DFT results

Compound  Symmetry  System  Method  Result  experimental value
Mg5V4O9  P-31m  -  HSE06  computed band gap 2.88 eV  -
Mg2P2Se6  C2/m  -  HSE06  computed band gap 3.03 eV  -
CdHfO3  Pnma  (001) surface  r2SCAN  surface energy σ 1.27 J/m2  -
CaMnSiO5(100) surface  No. 15  -  r2SCAN  surface energy σ 0.91 J/m2  -
BaB2O4  No. 60  -  r2SCAN  volumetric mass density 3.75 g/cc; decomposition energy ΔE_d (compound minus competing phases) 9 meV/atom; atomization energy per atom 6.57 eV atom⁻¹  BaB2O4 (β, R3c): density = 3.84 g/cm³ (single crystal)
Pa2SnO6  No. 15  -  r2SCAN  bulk modulus B 114 GPa  -
B2 NiGa  No. 221  -  r2SCAN  shear modulus of elasticity 51 GPa; elastic modulus (E) 140 GPa  -
Li5Ti7Os6  No. 123  -  r2SCAN+rVV10  atomic volume 16.3 Å^3/atom  -
TiCuGaGe  No. 47  -  r2SCAN  bulk modulus B 128 GPa  -
Cd3Ga2Te2O12  No. 142  -  HSE06  computed E_g (direct) 2.92 eV  -
Ga6ThTe8  No. 164  -  r2SCAN+D4  formation energy from the elements -0.55 eV atom⁻¹  -
Hf5N6  No. 164  -  r2SCAN  atomic volume 11.9 Å^3/atom  -
Nd2CoO4(116) surface  No. 139  -  r2SCAN  surface energy σ 1.05 J/m2  -
Lu3MgAs3Te  No. 129  -  r2SCAN+rVV10  volumetric mass density 7.95 g/cc; decomposition energy ΔE_d (compound minus competing phases) 32 meV/atom; atomization energy per atom 4.91 eV atom⁻¹; total density of states (TDOS) at E_F 0.07 per eV per atom  -
K3BaTa2W2O12  No. 224  -  r2SCAN  maximum atomic magnetic moment μ_max 0.06 μ_B; μ_0M_s 0.02 T; unsigned degree of spin polarisation at E_F 5 %  -
Dy4Mg7Ge6  No. 12  -  r2SCAN  shear modulus of elasticity 47 GPa; elastic modulus (E) 115 GPa  -